Computed values

Calculations on interstitial O in the Ru(10-11) subsurface (1.5 O atoms/nm², most stable site 2.15 to 4.3 Å deep) with r2SCAN+rVV10 on rescaled rev-vdW-DF2 geometries (remark: the same calculation in rev-vdW-DF2 missed its lab check on pure metals) yield an absorption energy (O taken from gaseous H2O minus H2, negative if exothermic) of 3.40 eV and an energy relative to O on the surface of 4.10 eV. Calculations on subsurface interstitial O under the Mo/Si-terminated tetragonal MoSi2(110) surface (1.9 O atoms/nm², most stable site 2.15 to 4.3 Å deep) with BEEF-vdW on rescaled rev-vdW-DF2 geometries (remark: the same calculation in rev-vdW-DF2 missed its lab check on pure metals) yield an absorption energy (O taken from gaseous H2O minus H2, negative if exothermic) of 3.20 eV and an energy relative to O on the surface of 4.12 eV.